a (11-20)-oriented RuNi3Cu2 surface [P3m1] (7.6 Å thick layer) was studied in HSE06 hybrid DFT, where its computed band-gap energy equals 0.00 eV.
Within MS1, a (100) film of MgLaY (≈8 Å thick, Mg → In substitution at the outermost Mg sites) is found to have a computed band-gap energy of 0.00 eV.
a (11-20)-oriented Co2AgCu surface [R3m] (5.2 Å thick layer) was studied in HSE06 hybrid DFT, where its computed band-gap energy equals 0.00 eV.
Within DFT (PBEsol), Y4RuSe3 [Cmmm] is found to have a computed band-gap energy of 0.00 eV.